Calculated properties

Calculations on GeLa3Te2 in I4/mmm, No. 139 with r²SCAN+rVV10 yield a shear modulus μ of 31 GPa and a tensile modulus of 79 GPa.
Calculations on N16NaSi8TiW3 in P-6m2, No. 187 with r²SCAN yield a shear modulus μ of 58 GPa and a tensile modulus of 147 GPa.
With r²SCAN+U, we obtain for Ca2Mn2O5 in Pbam a shear modulus μ of 73 GPa and a tensile modulus of 182 GPa.
Calculations on HfO5Y2 in Cmcm, No. 63 with r²SCAN yield a shear modulus μ of 51 GPa and a tensile modulus of 139 GPa.